DFT results

When germanium incorporated on the palladium sublattice (site 1 of 2) in D022 NbPd3 (dopant: Ge, 16.7%) is calculated with DFT-HSE06, the density of states within about 0.4 eV of the Fermi energy is 0.462 states/eV per atom.